First-principles data

[r²SCAN+rVV10] tetragonal CaMg2Cu2 (I4/mmm, No. 139), substitutional zinc impurity at the copper site (ZnCu), substitution level 1/10: substitution energy E_sub = -0.28 eV
[MACE-MPA-0+D3(BJ) (machine-learned potential)] tetragonal ZnIn2SnAs4 (I-42m, No. 121), substitutional gold impurity at the zinc site (AuZn), substitution level 1/4: substitution energy E_sub = 0.71 eV
[r2SCAN] monoclinic Ba2SrNBi (P2/m, No. 10), substitutional germanium impurity at the bismuth site (GeBi), substitution level 1/6 (remark: doubtful): substitution energy E_sub = 1.98 eV
[r²SCAN+D3(BJ)] wolframite-type GaTaO4 (P2/c, No. 13), substitutional palladium impurity at the tantalum site (PdTa), substitution level 1/4: substitution energy E_sub = 10.96 eV
[PET-OMAD-S (machine-learned potential)] orthorhombic La2Ni3PtGe4 (C222, No. 21), substitutional silicon impurity at the germanium site (SiGe) (site 1 of 3), substitution level 1/12: substitution energy E_sub = -0.22 eV
[r2SCAN] tetragonal ScMnRh2 (P4/mmm, No. 123), substitutional titanium impurity at the scandium site (TiSc), substitution level 1/8: substitution energy E_sub = 0.03 eV
[r²SCAN+rVV10] thortveitite (Sc2Si2O7) (C2/m), Zn substituting for Si, 1 in 8: substitution energy E_sub = 9.27 eV
[PET-MAD-S 1.6 (machine-learned potential)] monoclinic NiV2Se6 (C2/m, No. 12), substitutional arsenic impurity at the selenium site (As_Se) (site 2 of 3), substitution level 1/18 (remark: doubtful: it includes the strain energy of another functional's geometry): substitution energy E_sub = 0.98 eV
[r²SCAN+rVV10] MoFe4Pt (F-43m), Mn substituting for Mo, 1 in 4 (remark: doubtful): substitution energy E_sub = 0.17 eV
[HSE06] monoclinic In6GaAs7 (Cm, No. 8), substitutional tin impurity at the indium site (SnIn) (site 6 of 6), substitution level 1/18 (remark: doubtful): substitution energy E_sub = 1.20 eV
[r2SCAN] NbCrN (P4/nmm), Cu substituting for Cr, 1 in 8: substitution energy E_sub = 1.46 eV
[r2SCAN] WSnS2Te2 (P1), Se substituting for S (site 1 of 4), 1 in 8 (remark: doubtful: it includes the strain energy of another functional's geometry): substitution energy E_sub = 0.29 eV
[HSE06] rhombohedral Ga3AlAs4 (R3m, No. 160), substitutional silicon impurity at the aluminum site (SiAl) (site 2 of 2), substitution level 1/6 (remark: doubtful: it includes the strain energy of another functional's geometry): substitution energy E_sub = 2.26 eV
[r²SCAN+D4] monoclinic Al2AsSb (Pm, No. 6), substitutional zinc impurity at the aluminum site (ZnAl) (site 1 of 6), substitution level 1/12 (remark: doubtful: it includes the strain energy of another functional's geometry): substitution energy E_sub = 0.75 eV
[r2SCAN] triclinic Sn2GeSi9 (P1, No. 1), substitutional phosphorus impurity at the tin site (PSn) (next to 2 Ge and 2 Si), substitution level 1/4 (remark: doubtful): substitution energy E_sub = 0.00 eV
[MACE-MPA-0 (machine-learned potential)] delafossite LaCuO2 (R-3m), Li substituting for Cu, 1 in 8: substitution energy E_sub = -1.74 eV
[TM] tetragonal Pt3Al (I4/mcm, No. 140), substitutional palladium impurity at the aluminum site (PdAl), substitution level 1/8 (remark: doubtful: it includes the strain energy of another functional's geometry): substitution energy E_sub = 3.08 eV
[r²SCAN+rVV10] Pb5SnS3Se3 (Pmm2), N substituting for S (site 1 of 3), 1 in 12 (remark: doubtful): substitution energy E_sub = 3.38 eV
[r2SCAN] Ti6IrPd (Pm-3), Ag substituting for Ir, 1 in 4: substitution energy E_sub = 2.25 eV
[HSE06] rhombohedral Sc2AsSb (R-3m, No. 166), substitutional tellurium impurity at the antimony site (TeSb), substitution level 1/7 (remark: doubtful: it includes the strain energy of another functional's geometry): substitution energy E_sub = -0.85 eV
[PBEsol] tetragonal CdHg2ZnTe4 (P-42m, No. 111), substitutional antimony impurity at the zinc site (SbZn), substitution level 1/4 (remark: doubtful): substitution energy E_sub = 1.90 eV
[PBEsol] stannite Cu2HgSnTe4, substitutional ruthenium impurity at the copper site (RuCu), substitution level 1/8 (remark: doubtful): substitution energy E_sub = 1.62 eV
[PBEsol] Ca5VO6 (C2/m), N substituting for O (site 1 of 2), 1 in 24 (remark: not the ground state): substitution energy E_sub = 3.36 eV
[PBEsol] tetragonal BaCaMg (I4mm, No. 107), substitutional silver impurity at the magnesium site (AgMg), substitution level 1/9: substitution energy E_sub = -0.27 eV